DFT results

According to HSE06 at r2SCAN's lattice, P on the Si site paired with interstitial H in 3C-SiC in No. 216 (3C polytype, charge 0, C3v symmetry, local vibrational mode: the highest of 4 found about its light atoms, 2-fold degenerate) (remark: the defect has a further local mode, which wasn't calculated) has a harmonic wavenumber of 1476 cm-1.

At the HSE06 at r2SCAN's lattice level, C on the O site paired with Y on the Zr site in ZrHfO$_4$ in No. 7 (polar orthorhombic phase, Hf and Zr in alternate (001) planes, charge +1, at a 3-fold site of O, C1 symmetry, local vibrational mode: the only one) (remark: its lab check passed, but had no case like this) shows a harmonic wavenumber of 947 cm-1.

At the PBEsol at r2SCAN's lattice level, Al on the Zr site paired with N on the O site in m-ZrO$_2$ (charge +3, at a 3-fold site of O, C1 symmetry, local vibrational mode: the 2nd highest of 2, an asymmetric O-N-O stretch) (remark: its lab check passed, but had no case like this) shows a harmonic wavenumber (72-site cell, one k-point) of 994 cm-1.

At the PBEsol level, the band of the O-H stretch of hydrogen-bonded OH bonded to Si (one mode per cell) at the reacting site before the step O-Ru(C5H5)* + H2O → O-Ru(OH)* + CpH (earlier: RuCp2 binds at O-H and loses Cp as CpH) on SiO$_2$(101) (α-cristobalite, 4.9 single silanols/nm²) (1.6 nm² per periodic cell) (remark: such values missed their lab check in r2SCAN+rVV10) shows a harmonic wavenumber of 3279 cm-1.

According to r2SCAN, a P-site vacancy paired with interstitial H in zinc-blende GaP in No. 216 (charge 0, C2v symmetry, local vibrational mode: the 3rd highest of 3, a bend or wag of H across its bonds to Ga and Ga) (remark: the cell may be too small; may depend on the cell's size and k-points) has a harmonic wavenumber of 712 cm-1 and a harmonic wavenumber (D in place of the defect's H) of 510 cm-1.

According to rev-vdW-DF2, the band of the Si-Ge stretch of GeH2 bonded to C and Si (mixed with the motion of the slab's own bonds; rock of GeH2 bonded to C and Si; one mode per cell) at the reacting site after the step GeH3CH3(g) → GeH2CH3* + H* (at the two atoms of one dimer (bare Si and bare Si)) on clean Si(001)-2×1 (2.4 nm² cell) (remark: the product may have lower forms; less sure, as it couples to atoms that were held) has a harmonic wavenumber of 389 cm-1.

According to rev-vdW-DF2, the band of the antisymmetric Hf-O stretch of O bonded to three Hf (mixed with the skeletal bend at Hf bonded to seven O; one mode per cell) at the reacting site before the step HfCl3* → HfCl2* + Cl* (earlier: HfCl4 dissociates at its bond to Cl) on pristine m-HfO$_2$($\bar{1}$11) surface (1.3 nm² per periodic cell) (remark: such values missed their lab check in r2SCAN+rVV10) has a harmonic wavenumber of 684 cm-1.

According to r2SCAN+rVV10, the band of the Al-O stretch of OH bonded to Al and In (one mode per cell) at the reacting site before the step O-H* + O-AlCl2* → (O)2AlCl* + HCl (earlier: AlCl3 monomer binds at O-H and loses Cl as HCl) on amorphous InGaZnO$_4$ with 6.9 OH/nm² (1.2 nm² per periodic cell) (remark: such values missed their lab check in r2SCAN+rVV10; one small patch, and a learned potential made the glass; other bonds also changed, which the equation doesn't show) has a harmonic wavenumber of 703 cm-1 and a harmonic wavenumber with D in place of H of 699 cm-1.

According to r2SCAN+rVV10, the band of the antisymmetric C-H stretch of CH3 bonded to Si (6 modes per cell) at the reacting site before the step O-SiMe3* + AlMe3 → O-AlMe2* + SiMe4 (earlier: SiMe3(NMe2) binds at O-H and loses NMe2 as HNMe2) on α-Al$_2$O$_3$(0001) (hydroxylated, bridging OH: 15.3 nm⁻²) (1.4 nm² per periodic cell) (remark: such values missed their lab check in r2SCAN+rVV10) has a harmonic wavenumber (intensity-weighted mean) of 3082 cm-1, an anharmonic wavenumber (Morse estimate) of 2953 cm-1 and a harmonic wavenumber with D in place of H of 2279 cm-1.

At the r2SCAN level, an As substitutional paired with a P substitutional in Ge-I (at the measured lattice, charge 0, C3v symmetry, local vibrational mode: the only one, 2-fold degenerate) shows a harmonic wavenumber of 387 cm-1 and a harmonic wavenumber (64-site cell, one k-point) of 396 cm-1.

At the PBEsol level, the band of the rock of CH3 bonded to N (mixed with the wag of CH2 bonded to two Mo and N; 2 modes per cell) at the reacting site after the step NMe2* → MeN=CH2* + H* (earlier: NMe2 is adsorbed alone) on bare Mo(110) (1.1 nm² cell) (remark: such values missed their lab check in r2SCAN+rVV10; the product may have lower forms) shows a harmonic wavenumber (intensity-weighted mean) of 1063 cm-1.

At the r2SCAN level, N on the O site paired with a Sc-site vacancy in bixbyite Sc$_2$O$_3$ (charge +4, C1 symmetry, local vibrational mode: the 4th highest of 5 found about its light atoms) (remark: its lab check passed, but had no case like this) shows a harmonic wavenumber of 776 cm-1 and a harmonic wavenumber (¹⁵N in place of ¹⁴N at the defect's N) of 762 cm-1.